Simulation summary

Within r2SCAN-D4//ωB97X-D3(BJ), the gas-phase electron-impact dissociative ionization IrF₆ + e⁻ → F⁺ + IrF₅ + 2e⁻ (remark: not checked against measurements; includes a large, rough spin-orbit shift) is found to have a thermodynamic threshold (T = 0 K) of 21.19 eV.
S-decorated O vacancy near the interface of amorphous SiO₂ on amorphous InGaZnO₄ (at a depth of 1.3 Å in amorphous InGaZnO₄ from interface 1) was studied in r2SCAN (remark: one site in one model; a lower structure may be missing; not checked against measurements), where its Eb(S) at EF = EC of a-InGaZnO₄ (vs. free S atom, Eb > 0 means bound) equals 3.56 eV.